Simulation summary

compound & symmetry & system & experimental value & theory & calculated band-gap energy [eV] \\
\hline
Cu$_{6}$Sn & R$\bar{3}$m, No. 166 & +2.25% isotropic strain within the (10$\bar{1}$0) plane & - & DFT (LDA) & 0.00 \\
cyclohexaselenium (Se) & - & under 1.5 GPa & Se (rhombohedral (Se6 rings), R-3) at ambient pressure: band gap 1.9 eV & DD-r²SCANH & 1.95 \\
KMnSb & P4/nmm, No. 129 & - & - & GW (G0W0@HSE06) & 1.80 \\
Ti$_{4}$CrN$_{4}$ & I4/m, No. 87 & +3.6% isotropic strain within the (001) plane & - & PBEsol+DMFT & 0.00 \\